Simulation summary

Task: estimate the DFT (r2SCAN) result for CuIr2Na2S5 (space group R3m).
Answer: volume 18.1 Å³ per atom